DFT results

rhombohedral Al2Au4MgY [R-3m] was studied in r²SCAN, where its density of states at the Fermi level with spin-orbit coupling equals 0.35 per eV per atom.
V3IrN [Cmcm] was studied in r²SCAN, where its mean Bader effective charge QB of V equals 1.18 e, its mean Bader effective charge QB of Ir equals -1.79 e and its mean Bader effective charge QB of N equals -1.76 e.
Within r2SCAN+rVV10, monoclinic Zn3AsIBr2 [Pm] is found to have a mh* (∥ b) of 0.16 mₑ, a mh* (2° from c) of 1.7 mₑ and a mh* (2° from a*) of 2.9 mₑ.
Sr4Ag2O [I4/mmm] was studied in r²SCAN, where its lightness in the CIE L*a*b* color space equals 79, its a* value equals -15, its CIELAB b* (+ yellow, − blue) equals 44 and its CIE 1976 a,b chroma equals 47.
monoclinic C11H12F2O4 [C2] was studied in r2SCAN+rVV10, where its compression modulus equals 14 GPa.
Within r2SCAN+rVV10, trigonal RuKRbCl6 [P312] is found to have a mean Rb Bader volume of 29.1 Å³, a mean K Bader volume of 21.2 Å³, a mean Ru Bader volume of 12.5 Å³ and a mean Cl Bader volume of 33.0 Å³.
monoclinic Sn3AgSc2 [C2/c] was studied in r²SCAN, where its volume-normalised absorption cross-section of a small spherical particle in water over 400–700 nm equals 13 μm²/μm³ and its volume-normalised absorption cross-section of a small spherical particle in water over 700–1350 nm equals 3.8 μm²/μm³.
Within r2SCAN shifted to the HSE06 gap, monoclinic Hf2Rb5F13 [C2/m] is found to have a refractive index at 589 nm at 18° to the c axis of 1.44, a refractive index at 589 nm for light polarized at 10° to a of 1.45 and an index of refraction along b at a wavelength of 589 nm of 1.45.